First-principles data

| Crystal | Space group | Theory | Elongation of the Wulff polyhedron | Flatness of the Wulff construction | Wulff-shape surface energy Σγ_hkl A_hkl/ΣA_hkl [J m⁻²] | Formation energy ΔEf for a 5 nm crystallite [eV/atom] | Degree of sphericity of the equilibrium crystal habit |
|---|---|---|---|---|---|---|---|
| Ni3Pd | I4/mmm | r2SCAN | 1 | 1.01 | 1.88 | 0.220 | 0.92 |